First-principles data

clean TiN(100) surface, reaction [C4H9S]* + TiBr4 → Br* + [C4H9S]TiBr3 at a full inhibitor layer of butanethiol (bound by BuSH → C4H9S* + ½ H2; 5.6 per nm²), less one molecule per cell,, at a gas pressure of 10 Pa, in a 1.78 nm² simulation cell / transition-state theory on optB88-vdW//r2SCAN+rVV10 (remark: not checked against measurements; from a constrained structure, not a true saddle; in the adsorbed product the ligand only bridges to the surface; other bonds change too; the reference layer relaxed to a lower form; with estimated vibrations) / log10 of the net rate per site in s⁻¹ at 250 °C, for this reaction in the absence of competing ones -16.4 / log10 of the net rate per site in s⁻¹ at 400 °C, for this reaction in the absence of competing ones -13.0 / log10 of the net rate per site in s⁻¹ at 550 °C, for this reaction in the absence of competing ones -10.8
amorphous HfO2 with 6.7 OH per nm², carrying the product of Ru(tmm)(CO)3 → Ru(tmm)(CO)2* + CO, reaction Ru(tmm)(CO)2* + H2 → RuH(CO)2(tmm·H)* (and then RuC6H8O2 leaves to the gas), at a gas pressure of 10 Pa, in a 1.19 nm² simulation cell / transition-state theory on optB88-vdW//r2SCAN+rVV10 (remark: not checked against measurements; an upper limit; one patch of a glass that a learned potential made) / log10 of the net rate per site in s⁻¹ at 150 °C, for this reaction in the absence of competing ones -3.4 / log10 of the net rate per site in s⁻¹ at 250 °C, for this reaction in the absence of competing ones -2.0 / log10 of the net rate per site in s⁻¹ at 350 °C, for this reaction in the absence of competing ones -1.0 / log10 of the net rate per site in s⁻¹ at 450 °C, for this reaction in the absence of competing ones -0.3
amorphous SiO<sub>2</sub> surface bearing 4.1 OH groups per nm², reaction O-[C3H9Si]* + GaMe3 → O-GaMe2* + [C3H9Si]Me (GaMe3 = trimethylgallium) at a full inhibitor layer of (dimethylamino)trimethylsilane (bound by SiMe3(NMe2) + H* → SiC3H9* + C2H7N; 2.8 per nm²), less one molecule per cell,, at a gas pressure of 10 Pa, in a 1.45 nm² simulation cell / transition-state theory on HSE06-D3(BJ)//r2SCAN+rVV10 (remark: not checked against measurements; includes a rearrangement of the surface; one patch of a glass that a learned potential made; the slab has a lower form; with estimated vibrations) / log10 of the net rate per site in s⁻¹ at 150 °C, for this reaction in the absence of competing ones -22.9 / log10 of the net rate per site in s⁻¹ at 250 °C, for this reaction in the absence of competing ones -18.9 / log10 of the net rate per site in s⁻¹ at 350 °C, for this reaction in the absence of competing ones -16.2
Ru(0001) (clean surface), reaction Ni(dmap)2 → Ni(dmap)* + dmap* (Ni(dmap)2 = bis(1-dimethylamino-2-propoxo)nickel), at a gas pressure of 10 Pa, in a 1.57 nm² simulation cell / transition-state theory on rev-vdW-DF2//r2SCAN+rVV10 (remark: this method missed its lab check on sticking probabilities; its electronic state is in doubt; the adsorbed molecule has a nearly broken bond; the saddle may be that of another motion) / log10 of the net rate per site in s⁻¹ at 150 °C, for this reaction in the absence of competing ones 4.2 / log10 of the net rate per site in s⁻¹ at 250 °C, for this reaction in the absence of competing ones 4.2 / log10 of the net rate per site in s⁻¹ at 350 °C, for this reaction in the absence of competing ones 4.1 / log10 of the net rate per site in s⁻¹ at 450 °C, for this reaction in the absence of competing ones 4.1
W(110) (clean surface), reaction C5H7N2* + H2O → IMe + OH* at a full inhibitor layer of 1,3-dimethylimidazol-2-ylidene (bound by IMe → C5H7N2* + ½ H2; 3.4 per nm²), at a gas pressure of 10 Pa, in a 1.48 nm² simulation cell / transition-state theory on rev-vdW-DF2//r2SCAN+rVV10 (remark: r2SCAN+rVV10 missed its lab check on layers' densities and losses; other bonds change too; the loss may only thin the layer) / log10 of the net rate per site in s⁻¹ at 150 °C, for this reaction in the absence of competing ones -3.5 / log10 of the net rate per site in s⁻¹ at 250 °C, for this reaction in the absence of competing ones -1.5 / log10 of the net rate per site in s⁻¹ at 350 °C, for this reaction in the absence of competing ones -0.9 / log10 of the net rate per site in s⁻¹ at 450 °C, for this reaction in the absence of competing ones -0.6
Cu(111) (clean surface), reaction HfCl4 → HfCl3* + Cl* at a full inhibitor layer of thiophene (bound by thiophene → C4H3S* + ½ H2; 4.7 per nm²), at a gas pressure of 10 Pa, in a 1.48 nm² simulation cell / transition-state theory on optB88-vdW//r2SCAN+rVV10 (remark: not checked against measurements; the inhibitors move aside, over an unknown barrier; the product can fall back, so it assumes a further step that takes 1 s; with estimated vibrations) / log10 of the net rate per site in s⁻¹ at 150 °C, for this reaction in the absence of competing ones -22.4 / log10 of the net rate per site in s⁻¹ at 250 °C, for this reaction in the absence of competing ones -20.4 / log10 of the net rate per site in s⁻¹ at 350 °C, for this reaction in the absence of competing ones -19.1